{"formula": "Ta2Rh4Zn3", "sg": "No. 12", "xc": "r2SCAN", "C46 [GPa]": 1.3}
{"formula": "In2RhS4", "sg": "No. 74", "xc": "r2SCAN", "imaginary part of the interband dielectric function at 3 eV": 6.1, "imaginary part of the interband dielectric function at 5 eV": 8.4}
{"formula": "Ba4As", "sg": "Fdd2", "xc": "r²SCAN+rVV10", "atomic volume [Å3/atom]": 55.3}
{"formula": "Ba8In2Bi", "sg": "No. 12", "xc": "r2SCAN", "5d-projected local density of states at the Fermi level per eV per barium atom": 0.46, "5s-projected local density of states at the Fermi level per eV per indium atom": 0.023, "5p-projected local density of states at the Fermi level per eV per indium atom": 0.31, "6s-projected local density of states at the Fermi level per eV per bismuth atom": 0.016, "6p-projected local density of states at the Fermi level per eV per bismuth atom": 0.13}
{"formula": "TlCr2SnO8", "sg": "No. 12", "xc": "r²SCAN+U", "Bader partial charge averaged over Tl sites [e]": 0.91, "Bader partial charge averaged over Cr sites [e]": 2.17, "Bader partial charge averaged over Sn sites [e]": 2.64, "Bader partial charge averaged over O sites [e]": -0.99}
{"formula": "C20H13BrClN3O", "sg": "P-1", "xc": "r²SCAN+rVV10", "formation energy [eV/atom]": 0.00}
{"formula": "Pd6BBi2", "sg": "No. 225", "xc": "r2SCAN", "shortest Pd–B distance [angstrom]": 2.11, "shortest Pd–Bi distance [angstrom]": 2.98}
{"formula": "Pd8AgTe2", "sg": "No. 12", "xc": "r2SCAN", "L*": 81, "CIE a*": 1, "CIE b*": 2, "metric chroma C*ab": 2}
{"formula": "MgCdGeCl6", "sg": "No. 102", "xc": "r²SCAN+rVV10", "average QTAIM atomic volume of Mg [Å^3]": 5.6, "average QTAIM atomic volume of Cd [Å^3]": 15.8, "average QTAIM atomic volume of Ge [Å^3]": 16.3, "average QTAIM atomic volume of Cl [Å^3]": 30.0}
{"formula": "CuInAl4S8", "sg": "No. 160", "xc": "r²SCAN shifted to the HSE06 gap", "real part of the refractive index at 589 nm with the electric field perpendicular to c": 2.61, "index of refraction for c-polarized light (589 nm)": 2.62}
{"formula": "CsNaAs3", "sg": "No. 69", "xc": "HSE06", "computed band gap [eV]": 0.00}
{"formula": "Sr3Au2Ge2", "sg": "C2/m", "xc": "r2SCAN", "4d-projected local density of states at the Fermi level per eV per strontium atom": 0.38, "5d-projected local density of states at the Fermi level per eV per gold atom": 0.058, "4s-projected local density of states at the Fermi level per eV per germanium atom": 0.019, "4p-projected local density of states at the Fermi level per eV per germanium atom": 0.60}